Simulation summary

lone iridium atom adsorbed on the (100) plane of its own fcc crystal (Ir), bulk-truncated surface, enlarged supercell with 175 sites by r2SCAN (remark: not checked against measurements; uses lower magnetic states in which it wasn't relaxed) -> formation energy (against the bulk) 0.71 eV
amorphous Al2O3 with one added Mo atom, charge: +3, configurational average over supercells by r2SCAN+rVV10 on r2SCAN geometries (remark: not checked against measurements; a learned potential made the glass; a lower path may be missing) -> barrier to migrate 10 Å from its lowest site 4.84 eV